Computed values

At the DD-r2SCAN level, nitrogen replacing oxygen (N(O)) in monoclinic hafnium dioxide (lowest-energy structure taken separately for each charge) (remark: the supercell may bias an open shell's anisotropy; not checked against measurements) shows a dE_f/dε_∥ ((001) biaxial strain, tension positive, charge state +2, EF = E_VBM) of -32 meV/% and a slope of defect formation energy vs. tensile strain, uniaxial stress along [100], charge +2, Fermi level at the valence band edge of 20 meV/%.
At the DD-r2SCAN level, technetium replacing magnesium (Tc(Mg)) in B1 magnesia (lowest-energy structure taken separately for each charge) (remark: the supercell may bias an open shell's anisotropy; not checked against measurements) shows a dE_f/dε_∥ ((001) biaxial strain, tension positive, charge state +2, EF = E_VBM) of -82 meV/% and a slope of defect formation energy vs. tensile strain, uniaxial stress along [110], charge +2, Fermi level at the valence band edge of -38 meV/%.
According to HSEsol, antisite zinc on the gallium sublattice (Zn(Ga)) in indium gallium zinc oxide (InGaZnO4) in #10 (ordered cations, ground-state configuration in each charge state) (remark: the supercell may bias an open shell's anisotropy; not checked against measurements) has a dE_f/dε_∥ ((001) biaxial strain, tension positive, charge state +1, EF = E_VBM) of -57 meV/% and a slope of defect formation energy vs. tensile strain, uniaxial stress along [100], charge +1, Fermi level at the valence band edge of -13 meV/%.
At the HSE06 hybrid DFT level, Cl on O's site next to Li on Ga's site in beta-Ga2O3 in C2/m (in its lowest form at each charge) (remark: the supercell may bias an open shell's anisotropy; not checked against measurements) shows a rate of change of formation energy with (001) in-plane biaxial tensile strain at charge 0 of -161 meV/% and a strain coefficient of the formation energy for uniaxial stress along [100], tension positive, charge state q = 0 of -46 meV/%.
At the DD-r2SCAN level, a complex of an oxygen self-interstitial and an oxygen self-interstitial (O(i)–O(i)) in sapphire (aluminium oxide) (lowest-energy structure taken separately for each charge) (remark: the supercell may bias an open shell's anisotropy; not checked against measurements) shows a dE_f/dε_∥ ((001) biaxial strain, tension positive, charge state +2, EF = E_VBM) of -490 meV/%, a rate of change of the formation energy with uniaxial-stress tensile strain along [100], q = +2, Fermi energy at the valence band edge, lowest value over orientations of -228 meV/% and a maximum strain derivative of the defect formation energy over orientations, uniaxial tension along [100], charge state +2, Fermi level at the VBM of -125 meV/%.
At the HSE06 hybrid DFT level, tellurium replacing oxygen (Te(O)) in low quartz (silicon dioxide) (lowest-energy structure taken separately for each charge) (remark: the supercell may bias an open shell's anisotropy; not checked against measurements) shows a dE_f/dε_∥ ((001) biaxial strain, tension positive, charge state +1, EF = E_VBM) of -130 meV/%, a rate of change of the formation energy with uniaxial-stress tensile strain along [100], q = +1, Fermi energy at the valence band edge, lowest value over orientations of -112 meV/% and a maximum strain derivative of the defect formation energy over orientations, uniaxial tension along [100], charge state +1, Fermi level at the VBM of -37 meV/%.
According to DD-r2SCAN, tin replacing hafnium (Sn(Hf)) in zircon-type hafnium orthosilicate (lowest-energy structure taken separately for each charge) (remark: the supercell may bias an open shell's anisotropy; not checked against measurements) has a dE_f/dε_∥ ((001) biaxial strain, tension positive, charge state +1, EF = E_VBM) of 62 meV/%, a rate of change of the formation energy with uniaxial-stress tensile strain along [100], q = +1, Fermi energy at the valence band edge, lowest value over orientations of 15 meV/% and a maximum strain derivative of the defect formation energy over orientations, uniaxial tension along [100], charge state +1, Fermi level at the VBM of 44 meV/%.
According to r2SCAN meta-GGA, palladium replacing silicon (Pd(Si)) in β-trisilicon tetranitride (lowest-energy structure taken separately for each charge) (remark: the spin is unsure; the supercell may bias an open shell's anisotropy; not checked against measurements) has a rate of change of formation energy with (001) in-plane biaxial tensile strain at charge 0 of -179 meV/%, a dE_f/dε for uniaxial stress ∥ [100] (ε > 0 in tension, q = 0, min. over orientations) of -137 meV/% and a maximum ∂E_form/∂ε over orientations, uniaxial tension along [100] with lateral relaxation, charge state 0 of 4 meV/%.
According to r2SCAN meta-GGA, nickel replacing silicon (Ni(Si)) in sinoite (disilicon dinitride oxide) (lowest-energy structure taken separately for each charge) (remark: the spin is unsure; the supercell may bias an open shell's anisotropy; not checked against measurements) has a rate of change of formation energy with (001) in-plane biaxial tensile strain at charge 0 of -99 meV/% and a strain coefficient of the formation energy for uniaxial stress along [100], tension positive, charge state q = 0 of -57 meV/%.
According to HSE06 hybrid DFT, nickel replacing zirconium (Ni(Zr)) in monoclinic zirconium oxide in #14 (lowest-energy structure taken separately for each charge) (remark: the supercell may bias an open shell's anisotropy; not checked against measurements) has a dE_f/dε_∥ ((001) biaxial strain, tension positive, charge state -2, EF = E_VBM) of -55 meV/% and a slope of defect formation energy vs. tensile strain, uniaxial stress along [100], charge -2, Fermi level at the valence band edge of -75 meV/%.
At the r2SCAN meta-GGA level, cadmium replacing indium (Cd(In)) in bixbyite indium sesquioxide (lowest-energy structure taken separately for each charge) (remark: the supercell may bias an open shell's anisotropy; not checked against measurements) shows a lower bound over defect orientations of the formation energy change per unit tensile biaxial strain in the (001) plane, defect charge 0 of -33 meV/%, a maximum dE_f/dε over defect orientations for biaxial tensile strain in the (001) plane, charge state 0 of -23 meV/%, a dE_f/dε for uniaxial stress ∥ [110] (ε > 0 in tension, q = 0, min. over orientations) of -21 meV/% and a maximum ∂E_form/∂ε over orientations, uniaxial tension along [110] with lateral relaxation, charge state 0 of 5 meV/%.
At the DD-r2SCAN level, a complex of nitrogen replacing oxygen and aluminum replacing hafnium (N(O)–Al(Hf)) in ordered Hf0.5Zr0.5O2 in #7 (alloy with ordered site occupancies, energetically preferred defect structure taken separately for each charge) (remark: the supercell may bias an open shell's anisotropy; not checked against measurements) shows a dE_f/dε_∥ ((001) biaxial strain, tension positive, charge state +3, EF = E_VBM) of -76 meV/% and a slope of defect formation energy vs. tensile strain, uniaxial stress along [100], charge +3, Fermi level at the valence band edge of -67 meV/%.
According to DD-r2SCAN, oxygen replacing fluorine (O(F)) in calcium difluoride (CaF2) in #225 (lowest-energy structure taken separately for each charge) (remark: the supercell may bias an open shell's anisotropy; not checked against measurements) has a lower bound over defect orientations of the formation energy change per unit tensile biaxial strain in the (001) plane, defect charge 0 of -63 meV/%, a maximum dE_f/dε over defect orientations for biaxial tensile strain in the (001) plane, charge state 0 of 1 meV/%, a dE_f/dε for uniaxial stress ∥ [110] (ε > 0 in tension, q = 0, min. over orientations) of -18 meV/% and a maximum ∂E_form/∂ε over orientations, uniaxial tension along [110] with lateral relaxation, charge state 0 of 0 meV/%.
At the HSE06 hybrid DFT level, a complex of an interstitial hydrogen atom and a lanthanum vacancy defect (H(i)–v(La)) in hexagonal lanthanum(III) oxide (lowest-energy structure taken separately for each charge) (remark: the pair may not be bound; not checked against measurements) shows a dE_f/dε_∥ ((001) biaxial strain, tension positive, charge state -4, EF = E_VBM) of -287 meV/%, a rate of change of the formation energy with uniaxial-stress tensile strain along [100], q = -4, Fermi energy at the valence band edge, lowest value over orientations of -53 meV/% and a maximum strain derivative of the defect formation energy over orientations, uniaxial tension along [100], charge state -4, Fermi level at the VBM of -41 meV/%.